DFT results

BaCaTi2O6 [Amm2], (100) surface
functional: G0W0 from r2SCAN, with the vacuum from r2SCAN
remark: from the mean of two faces 2.9 eV apart; about 0.4 eV more on a face of like energy; a learned potential puts a cut that couldn't be used 0.08 J/m² lower
G0W0 electron affinity: 1.71 eV
E_vac − E_VBM (G0W0, lowest-energy surface): 5.79 eV

palmierite-type Ba₃Nb₂O₈ (101̄1) surface
functional: G0W0 from r2SCAN, with the vacuum from r2SCAN
remark: about 1.4 eV more on a face of like energy; the crystal distorts in a learned potential
G0W0 electron affinity: -0.42 eV
E_vac − E_VBM (G0W0, lowest-energy surface): 6.29 eV